DFT results

[r²SCAN+rVV10] LiY₂Ru (Fm3̄m): volumetric elastic modulus = 75 GPa, modulus of elasticity in shear = 29 GPa, E-modulus = 76 GPa
[r²SCAN+rVV10] WSiO5 (P4/n): volumetric elastic modulus = 62 GPa, modulus of elasticity in shear = 63 GPa, E-modulus = 141 GPa
[r²SCAN+rVV10] RaBeSe2 (C2/c): volumetric elastic modulus = 42 GPa, modulus of elasticity in shear = 19 GPa, E-modulus = 49 GPa
[r²SCAN+rVV10] BaSr2Pt3 (Cmcm): volumetric elastic modulus = 54 GPa, modulus of elasticity in shear = 24 GPa, E-modulus = 62 GPa
[r2SCAN] Zr₇Pd₁₃ (C2/m): volumetric elastic modulus = 157 GPa, modulus of elasticity in shear = 48 GPa, E-modulus = 130 GPa